Computed values

Cs2PdBr4 [P42/mnm, tetragonal] was studied in r2SCAN+rVV10, where its mass that the first step gives off as Br equals 23.1 %.
Within r2SCAN+D4, LuSc2Te2Br5 [P-1, triclinic] is found to have a mass that the first step gives off as Br of 4.3 %.